IrNiSi4 [R-3m], Sb substituting for Si (4-fold site), 1 in 16 / r2SCAN+SOC / DOS within ~0.4 eV of E_F: 0.231 states/eV per atom
triclinic Ba2Ru7O18 [P-1, triclinic], P-for-O substitution (site 8 of 9), 1/18 substitution / AM05 / DOS within ~0.4 eV of E_F: 0.649 states/eV per atom / spin polarisation near the Fermi level: -1.96 % / net spin magnetic moment per cell: 0.622 Bohr magnetons / largest atomic spin magnetic moment: 0.388 Bohr magnetons